Simulation summary

Task: estimate the LAK on r2SCAN geometries result for an O atom (neighbours Ga at 1.85 Å (which has 4 O), Ga at 1.89 Å (4 O), In at 2.40 Å (6 O); 2.05 Å from the defect) at an O vacancy (charge +1; the missing O was bonded to 1 In, 1 Ga and 1 Zn; nearest metals Zn at 1.7 Å, Ga at 2.0 Å, In at 2.2 Å, Ga at 2.8 Å and Zn at 3.5 Å) in amorphous mixed oxide of indium, gallium and zinc in the atomic proportions 2:1:1 (remark: not checked against measurements; a learned potential made the glass; it may ionize in a larger cell; this form is never the stable one in HSE06).
Answer: isotropic component of the ¹⁷O hyperfine tensor -41.3 MHz, smallest-magnitude principal value of the ¹⁷O hyperfine tensor -32.6 MHz, intermediate-magnitude principal component of the oxygen-17 hyperfine interaction -32.7 MHz and principal ¹⁷O hyperfine coupling constant of largest magnitude -58.6 MHz

Task: estimate the DFT-r2SCAN result for an O atom (neighbours Zn at 1.90 Å (which has 3 O), Zn at 2.01 Å (4 O), Zn at 2.05 Å (4 O), In at 2.26 Å (5 O); 2.4 Å from the defect) at an O vacancy (charge +1; the missing O was bonded to 1 In, 1 Ga and 2 Zn; nearest metals Zn at 1.8 Å, Zn at 2.1 Å, In at 2.1 Å, Ga at 2.4 Å and Zn at 3.5 Å) in amorphous mixed oxide of indium, gallium and zinc in the atomic proportions 1:1:2 (remark: not checked against measurements; a learned potential made the glass; it may ionize in a larger cell; this form is never the stable one in HSE06).
Answer: isotropic component of the ¹⁷O hyperfine tensor -75.0 MHz, smallest-magnitude principal value of the ¹⁷O hyperfine tensor -62.0 MHz, intermediate-magnitude principal component of the oxygen-17 hyperfine interaction -62.0 MHz and principal ¹⁷O hyperfine coupling constant of largest magnitude -101 MHz

Q: What does LAK on r2SCAN geometries give for an O atom (neighbours Ga at 1.85 Å (which has 3 O), Zn at 1.94 Å (4 O), In at 2.19 Å (6 O), Zn at 2.34 Å (4 O); 2.92 Å from the defect) at an O vacancy (charge +1; the missing O was bonded to 2 Ga and 1 Zn; nearest metals Ga at 1.8 Å, Ga at 2.0 Å, Zn at 2.5 Å, Zn at 3.1 Å and In at 3.3 Å) in non-crystalline InGaZnO4 formed by cooling at 270 kelvin per picosecond (remark: not checked against measurements; a learned potential made the glass; this form is never the stable one in HSE06)?
A: The isotropic component of the ¹⁷O hyperfine tensor is -25.6 MHz, the smallest-magnitude principal value of the ¹⁷O hyperfine tensor is -17.9 MHz, the intermediate-magnitude principal component of the oxygen-17 hyperfine interaction is -18.0 MHz and the principal ¹⁷O hyperfine coupling constant of largest magnitude is -40.9 MHz.

Q: What does HSE06 on r2SCAN geometries give for an O atom (neighbours Zn at 1.89 Å (which has 4 O), Zn at 1.89 Å (3 O), Zn at 1.91 Å (4 O); 3.76 Å from the defect) at an O vacancy (charge +1; the missing O was bonded to 4 Zn; nearest metals Zn at 1.6 Å, Zn at 2.1 Å, Zn at 2.7 Å, Zn at 2.7 Å and Ga at 3.2 Å) in a-Ga-Zn-O (cation ratio Ga:Zn = 1:5) (remark: not checked against measurements; a learned potential made the glass; this form is never the stable one in HSE06)?
A: The isotropic component of the ¹⁷O hyperfine tensor is -26.3 MHz, the smallest-magnitude principal value of the ¹⁷O hyperfine tensor is -18.2 MHz, the intermediate-magnitude principal component of the oxygen-17 hyperfine interaction is -18.9 MHz and the principal ¹⁷O hyperfine coupling constant of largest magnitude is -41.6 MHz.

Task: estimate the HSE06 on r2SCAN geometries result for an O atom (neighbours Zn at 1.94 Å (which has 3 O), Zn at 2.02 Å (4 O), Zn at 2.16 Å (5 O), In at 2.24 Å (6 O); 2.77 Å from the defect) at interstitial H (charge 0; as H on metal; nearest metals Zn at 1.7 Å, Zn at 1.7 Å, Zn at 2.6 Å, Zn at 2.8 Å and Zn at 3.1 Å) in amorphous In-Ga-Zn oxide (In:Ga:Zn = 2:1:3) (remark: a learned potential made the glass; this form is never the stable one in HSE06).
Answer: isotropic component of the ¹⁷O hyperfine tensor -8.6 MHz, smallest-magnitude principal value of the ¹⁷O hyperfine tensor 12.0 MHz, intermediate-magnitude principal component of the oxygen-17 hyperfine interaction 12.6 MHz and principal ¹⁷O hyperfine coupling constant of largest magnitude -50.4 MHz

Q: What does HSE06 on r2SCAN geometries give for an O atom (neighbours Ga at 1.94 Å (which has 6 O), Zn at 1.99 Å (5 O), In at 2.05 Å (3 O), Zn at 2.33 Å (5 O); 3.69 Å from the defect) at an O vacancy (charge +1; the missing O was bonded to 1 In, 2 Ga and 1 Zn; nearest metals In at 1.8 Å, Ga at 2.1 Å, Zn at 2.1 Å, Ga at 2.2 Å and In at 3.8 Å) in amorphous mixed oxide of indium, gallium and zinc in the atomic proportions 3:1:2 (remark: not checked against measurements; a learned potential made the glass; it may ionize in a larger cell; this form is never the stable one in HSE06)?
A: The isotropic component of the ¹⁷O hyperfine tensor is -29.8 MHz, the smallest-magnitude principal value of the ¹⁷O hyperfine tensor is -22.3 MHz, the intermediate-magnitude principal component of the oxygen-17 hyperfine interaction is -22.4 MHz and the principal ¹⁷O hyperfine coupling constant of largest magnitude is -44.7 MHz.

Q: What does HSE06 on r2SCAN geometries give for an O atom (neighbours Ga at 1.91 Å (which has 3 O), Zn at 1.97 Å (4 O), Zn at 2.04 Å (4 O), In at 2.47 Å (6 O); 3.07 Å from the defect) at an O vacancy (charge +1; the missing O was bonded to 1 In and 2 Ga; nearest metals Ga at 1.6 Å, Ga at 2.8 Å, In at 2.8 Å, In at 2.9 Å and Zn at 3.2 Å) in amorphous mixed oxide of indium, gallium and zinc in the atomic proportions 1:2:1 (remark: not checked against measurements; a learned potential made the glass; this form is never the stable one in HSE06)?
A: The isotropic component of the ¹⁷O hyperfine tensor is -45.4 MHz, the smallest-magnitude principal value of the ¹⁷O hyperfine tensor is -34.6 MHz, the intermediate-magnitude principal component of the oxygen-17 hyperfine interaction is -35.0 MHz and the principal ¹⁷O hyperfine coupling constant of largest magnitude is -66.6 MHz.

Task: estimate the LAK on r2SCAN geometries result for an O atom (neighbours Zn at 1.90 Å (which has 4 O), In at 2.12 Å (5 O), In at 2.15 Å (5 O); 2.33 Å from the defect) at interstitial H (charge 0; as H on metal; nearest metals Zn at 1.7 Å, In at 2.4 Å, Zn at 3.0 Å, In at 3.2 Å and Zn at 3.2 Å) in amorphous In-Ga-Zn oxide (In:Ga:Zn = 4:2:3) (remark: a learned potential made the glass; the structure isn't a minimum in HSE06; this form is never the stable one in HSE06).
Answer: isotropic component of the ¹⁷O hyperfine tensor -58.0 MHz, smallest-magnitude principal value of the ¹⁷O hyperfine tensor -32.0 MHz, intermediate-magnitude principal component of the oxygen-17 hyperfine interaction -32.0 MHz and principal ¹⁷O hyperfine coupling constant of largest magnitude -109 MHz

Q: What does LAK on r2SCAN geometries give for an O atom (neighbours Ga at 1.93 Å (which has 4 O), Zn at 1.98 Å (4 O), Zn at 2.12 Å (5 O), Ga at 2.18 Å (5 O); H at 2.29 Å; 2.29 Å from the defect) at interstitial H (charge 0; as H on metal; nearest metals Zn at 1.7 Å, Ga at 1.9 Å, Ga at 2.7 Å, Zn at 2.9 Å and Ga at 2.9 Å) in a-Ga-Zn-O (cation ratio Ga:Zn = 1:2) (remark: a learned potential made the glass; the structure isn't a minimum in HSE06; this form is never the stable one in HSE06)?
A: The isotropic component of the ¹⁷O hyperfine tensor is -54.0 MHz, the smallest-magnitude principal value of the ¹⁷O hyperfine tensor is -20.0 MHz, the intermediate-magnitude principal component of the oxygen-17 hyperfine interaction is -20.0 MHz and the principal ¹⁷O hyperfine coupling constant of largest magnitude is -122 MHz.

Task: estimate the LAK on r2SCAN geometries result for an O atom (neighbours In at 2.10 Å (which has 5 O), Zn at 2.11 Å (4 O), In at 2.17 Å (6 O), In at 2.25 Å (5 O); 2.44 Å from the defect) at an O vacancy holding two H (charge +1; as two H on metals; the missing O was bonded to 2 In and 1 Zn; nearest metals Zn at 1.8 Å, In at 2.1 Å, In at 2.2 Å, In at 3.2 Å and In at 3.4 Å) in a-In-Zn-O (cation ratio In:Zn = 1:1) (remark: a learned potential made the glass; the structure isn't a minimum in HSE06; this form is never the stable one in HSE06).
Answer: isotropic component of the ¹⁷O hyperfine tensor -17.0 MHz, smallest-magnitude principal value of the ¹⁷O hyperfine tensor -5.4 MHz, intermediate-magnitude principal component of the oxygen-17 hyperfine interaction -5.6 MHz and principal ¹⁷O hyperfine coupling constant of largest magnitude -39.8 MHz

Q: What does LAK on r2SCAN geometries give for an O atom (neighbours Ga at 1.86 Å (which has 3 O), Zn at 1.98 Å (4 O), In at 2.21 Å (6 O), In at 2.23 Å (6 O); 3.27 Å from the defect) at an O vacancy (charge +1; the missing O was bonded to 3 In and 1 Ga; nearest metals Ga at 1.8 Å, In at 2.3 Å, In at 2.6 Å, In at 2.7 Å and In at 3.7 Å) in amorphous mixed oxide of indium, gallium and zinc in the atomic proportions 3:2:1 (remark: not checked against measurements; a learned potential made the glass; this form is never the stable one in HSE06)?
A: The isotropic component of the ¹⁷O hyperfine tensor is -33.4 MHz, the smallest-magnitude principal value of the ¹⁷O hyperfine tensor is -26.0 MHz, the intermediate-magnitude principal component of the oxygen-17 hyperfine interaction is -26.3 MHz and the principal ¹⁷O hyperfine coupling constant of largest magnitude is -47.9 MHz.

Task: estimate the DFT-r2SCAN result for an O atom (neighbours Ga at 1.91 Å (which has 3 O), Zn at 1.95 Å (4 O), In at 2.37 Å (5 O), In at 2.38 Å (5 O); 2.19 Å from the defect) at an O vacancy (charge +1; the missing O was bonded to 2 In and 2 Ga; nearest metals Ga at 1.8 Å, Ga at 2.1 Å, In at 2.2 Å, In at 2.5 Å and Zn at 3.3 Å) in amorphous mixed oxide of indium, gallium and zinc in the atomic proportions 2:3:1 (remark: not checked against measurements; a learned potential made the glass; this form is never the stable one in HSE06).
Answer: isotropic component of the ¹⁷O hyperfine tensor -99.0 MHz, smallest-magnitude principal value of the ¹⁷O hyperfine tensor -85.0 MHz, intermediate-magnitude principal component of the oxygen-17 hyperfine interaction -85.0 MHz and principal ¹⁷O hyperfine coupling constant of largest magnitude -126 MHz

Q: What does HSE06 on r2SCAN geometries give for an O atom (neighbours Ga at 1.87 Å (which has 4 O), Ga at 1.96 Å (3 O), Zn at 2.05 Å (4 O), Zn at 2.08 Å (4 O); 2.88 Å from the defect) at an O vacancy (charge +1; the missing O was bonded to 1 Ga and 2 Zn; nearest metals Ga at 1.7 Å, Zn at 2.0 Å, Zn at 2.1 Å, Zn at 2.9 Å and Zn at 3.8 Å) in a-Ga-Zn-O (cation ratio Ga:Zn = 1:1) (remark: not checked against measurements; a learned potential made the glass; this form is never the stable one in HSE06)?
A: The isotropic component of the ¹⁷O hyperfine tensor is -36.7 MHz, the smallest-magnitude principal value of the ¹⁷O hyperfine tensor is -28.6 MHz, the intermediate-magnitude principal component of the oxygen-17 hyperfine interaction is -28.6 MHz and the principal ¹⁷O hyperfine coupling constant of largest magnitude is -53.0 MHz.

Task: estimate the LAK on r2SCAN geometries result for an O atom (neighbours Ga at 1.81 Å (which has 5 O), Ga at 1.83 Å (3 O), Zn at 2.04 Å (5 O); 2.73 Å from the defect) at an O vacancy (charge +1; the missing O was bonded to 1 In and 2 Ga; nearest metals Ga at 1.6 Å, Ga at 2.0 Å, In at 2.5 Å, Zn at 3.4 Å and Zn at 3.5 Å) in amorphous In-Ga-Zn oxide (In:Ga:Zn = 2:1:2) (remark: not checked against measurements; a learned potential made the glass; the structure isn't a minimum in HSE06; it may ionize in a larger cell; this form is never the stable one in HSE06).
Answer: isotropic component of the ¹⁷O hyperfine tensor -51.7 MHz, smallest-magnitude principal value of the ¹⁷O hyperfine tensor -41.1 MHz, intermediate-magnitude principal component of the oxygen-17 hyperfine interaction -41.4 MHz and principal ¹⁷O hyperfine coupling constant of largest magnitude -72.6 MHz

Q: What does DFT-r2SCAN give for an O atom (neighbours Zn at 1.89 Å (which has 4 O), In at 2.04 Å (5 O), In at 2.17 Å (5 O); 2.78 Å from the defect) at an O vacancy (charge +1; the missing O was bonded to 3 In and 2 Zn; nearest metals Zn at 1.8 Å, In at 2.2 Å, In at 2.4 Å, Zn at 2.5 Å and In at 2.7 Å) in a-In-Zn-O (cation ratio In:Zn = 1:2) (remark: not checked against measurements; a learned potential made the glass; it may ionize in a larger cell; this form is never the stable one in HSE06)?
A: The isotropic component of the ¹⁷O hyperfine tensor is -25.6 MHz, the smallest-magnitude principal value of the ¹⁷O hyperfine tensor is -18.7 MHz, the intermediate-magnitude principal component of the oxygen-17 hyperfine interaction is -18.9 MHz and the principal ¹⁷O hyperfine coupling constant of largest magnitude is -39.1 MHz.

Q: What does DFT-r2SCAN give for an O atom (neighbours Ga at 1.85 Å (which has 3 O), Ga at 1.85 Å (4 O), Ga at 1.92 Å (5 O); 2.95 Å from the defect) at an O vacancy (charge +1; the missing O was bonded to 1 In and 2 Ga; nearest metals Ga at 1.7 Å, Ga at 2.2 Å, In at 2.5 Å, Ga at 3.1 Å and Ga at 3.4 Å) in amorphous mixed oxide of indium, gallium and zinc in the atomic proportions 1:4:1 (remark: not checked against measurements; a learned potential made the glass; this form is never the stable one in HSE06)?
A: The isotropic component of the ¹⁷O hyperfine tensor is -70.3 MHz, the smallest-magnitude principal value of the ¹⁷O hyperfine tensor is -58.5 MHz, the intermediate-magnitude principal component of the oxygen-17 hyperfine interaction is -58.9 MHz and the principal ¹⁷O hyperfine coupling constant of largest magnitude is -93.5 MHz.